First-principles data

r2SCAN+rVV10 gives Cd2AsCl2 (space group P21/c) (remark: has imaginary modes; without LO-TO splitting) a highest zone-center phonon frequency of 284 cm⁻¹.
HSE gives free carriers (electrons) in TbMoO4Cl (space group C2/m) a highest power factor over relaxation time (300 K) of 4.7 ×10¹⁰ W/(m K² s), a highest power factor over relaxation time (600 K) of 12 ×10¹⁰ W/(m K² s) and a highest power factor over relaxation time (900 K) of 17 ×10¹⁰ W/(m K² s).
r²SCAN predicts that LuBiO3 (space group Pnma) (at 600 K) has a median free path (heat carriers) of 13 nm, a median speed (heat carriers) of 2.0 km/s and a median lifetime (heat carriers) of 6.4 ps.
r²SCAN predicts that aeschynite-type calcium metatantalate has a mean linear thermal expansion (1000 K) of 9.8 ppm/K and a mean linear thermal expansion (1300 K) of 9.9 ppm/K.
r2SCAN+SOC gives electrons in Sc3IrO6 (space group R-3) a Seebeck coefficient at 900 K (doping 1e+18 per cm³) of -827 μV/K, a Seebeck coefficient at 900 K (doping 1e+19 per cm³) of -629 μV/K, a Seebeck coefficient at 900 K (doping 1e+20 per cm³) of -430 μV/K and a Seebeck coefficient at 900 K (doping 1e+21 per cm³) of -230 μV/K.
HSE06+SOC predicts that TeS2 (space group C2) has a undoped carriers of each sign (900 K) of 2.3e+15 per cm³.
HSE06+SOC predicts that electrons in Na2W4O13 (space group C2/m) has a Seebeck coefficient at 600 K (doping 1e+18 per cm³) of -618 μV/K, a Seebeck coefficient at 600 K (doping 1e+19 per cm³) of -419 μV/K, a Seebeck coefficient at 600 K (doping 1e+20 per cm³) of -222 μV/K and a Seebeck coefficient at 600 K (doping 1e+21 per cm³) of -46 μV/K.
r²SCAN gives dithorium oxide phosphate (Th2O(PO4)2) (space group Cmce) a rms displacement at 298 K (O, a) of 0.124 Å, a rms displacement at 298 K (O, b) of 0.113 Å and a rms displacement at 298 K (O, c) of 0.110 Å.